r2SCAN predicts that Zn3P2S8 in P-4n2 (remark: signs depend on the cell's orientation) has a piezoelectric stress coefficient (e15) of 0.00 C/m² and a piezoelectric stress coefficient (e31) of 0.00 C/m².
HSE06 + spin-orbit coupling predicts that electrons in Bi3AsSe3 in P21/m has a Seebeck coefficient at 600 K (doping 1e+18 per cm³) of -41 μV/K, a Seebeck coefficient at 600 K (doping 1e+19 per cm³) of -127 μV/K, a Seebeck coefficient at 600 K (doping 1e+20 per cm³) of -131 μV/K and a Seebeck coefficient at 600 K (doping 1e+21 per cm³) of -58 μV/K.